Calculated properties

unsupported 2-cation-layer ZrO₂ (001) slab cleaved from the monoclinic P21/c phase, exchange of one O for 2 F on both faces, 2 per face per 27 Å² cell
functional: r²SCAN+rVV10
remark: not checked against measurements
average bond length d_avg in cation layer 1 from the surface (mean of both sides of the slab): 2.096 Å

unsupported 5-cation-layer HfO₂ (111) slab cleaved from the monoclinic P21/c phase, double-sided H₂O adsorption, 2 per side per 49 Å² cell
functional: r²SCAN+rVV10
remark: not checked against measurements
average bond length d_avg in cation layer 1 from the surface (mean of both sides of the slab): 2.122 Å
average bond length d_avg in cation layer 2 from the surface (mean of both sides of the slab): 2.121 Å
average bond length d_avg in cation layer 3 from the surface (mean of both sides of the slab): 2.124 Å

unsupported 5-cation-layer Hf₀.₅Zr₀.₅O₂ (111) slab cleaved from the monoclinic P21/c phase, 49 Å² in-plane cell with alternate Hf and Zr layers, 4 O replaced by 4 × 2 F at each of the two surfaces
functional: r²SCAN+rVV10
remark: not checked against measurements
mean nearest-neighbor cation–anion distance in cation layer 1 from the face with higher E_vac: 2.094 Å
mean nearest-neighbor cation–anion distance in cation layer 2 from the face with higher E_vac: 2.135 Å
mean nearest-neighbor cation–anion distance in cation layer 3 from the face with higher E_vac: 2.135 Å
mean nearest-neighbor cation–anion distance in cation layer 4 from the face with higher E_vac: 2.136 Å
mean nearest-neighbor cation–anion distance in cation layer 5 from the face with higher E_vac: 2.086 Å